Simulation summary

DFT (r2SCAN) gives RuRh2Co (space group R-3m, no. 166) a B_0 of 261 GPa. SG4 gives Na2ScSbS4 (space group P2/m, no. 10) a B_0 of 51 GPa.